Calculated properties

According to PBEsol on HSE06 geometries, Rh_Si in beta-SiC (3C polytype, charge -1, spin 1, about Cs symmetry, nucleus: Si with 4 C at 1.87 to 1.90 Å, 3.08 Å from the atom with the most spin, mean of 2 alike) (remark: the ground state is unsure; the isotropic part lacks core polarization) has an isotropic part of the ²⁹Si hyperfine tensor of -0.28 MHz and an anisotropic HF interaction constant b for ²⁹Si (defined by A∥ = a + 2b) of -0.21 MHz.